bare Co(0001), surface Co atom (bonded to 9 Co, and to O of the adsorbate; 0.1 Å above the adsorbate-free surface's top heavy atom; one of 9 alike) beside reacted O3 (split into 3 × O (on Co)), coverage 1.19 per nm²
functional: r2SCAN ΔSCF on r2SCAN+rVV10 geometries
remark: other products may be lower; about the mean of a spin-split line
Co 2p3/2 core-level shift with respect to the substrate line: 0.07 eV
initial-state contribution to the Co 2p3/2 core-level shift relative to the substrate peak: 0.05 eV
Co 2p3/2 XPS shift due to final-state effects, measured from the substrate's own peak: 0.02 eV

CoSi₂(111) (bare, Si-Co-Si termination), surface Co atom (bonded to 7 Si, and to Si of the adsorbate; 0.4 Å below the adsorbate-free surface's top heavy atom) beside reacted SiF4 (split into F3Si (on Co) and F (on Si)), coverage 0.91 per nm²
functional: r2SCAN ΔSCF on r2SCAN+rVV10 geometries
remark: its lab check passed, but had no case like this; other products may be lower
Co 2p3/2 core-level shift with respect to the substrate line: 0.14 eV
initial-state contribution to the Co 2p3/2 core-level shift relative to the substrate peak: 0.22 eV
Co 2p3/2 XPS shift due to final-state effects, measured from the substrate's own peak: -0.08 eV